crystal, space group, method, result
RbK₃O₂, P4̄m2, DFT-r2SCAN, E_form -1.1 eV atom⁻¹
NiRh₆Ga, C2/m, DFT-r2SCAN, net magnetization 0.2 μB per atom
CrCoRu, P2₁/m, DFT-r2SCAN, Cr 3d orbital occupancy per atom 5.0; mean energy of the filled chromium 3d states measured from the Fermi level -2.38 eV; Co 3d orbital occupancy per atom 7.7; mean energy of the filled cobalt 3d states measured from the Fermi level -2.53 eV; Ru 4d orbital occupancy per atom 7.3; mean energy of the filled ruthenium 4d states measured from the Fermi level -3.02 eV
C₁₂H₆O₃, C2/c, r²SCAN+rVV10, electron m* (∥ c) 3.2 m_0; m_e* along b 3.3 m_0; m_e* (⊥ bc) 18 m_0